DFT results

1. monoclinic HfO2 (space group P21/c), Mn on Hf's site, net spin 5 μB at charge +2 and 4 μB at charge +1: DD-r²SCAN (remark: the spin is unsure; such values missed their lab check) vertical emission energy if radiative (electron capture at charge +2) 4.67 eV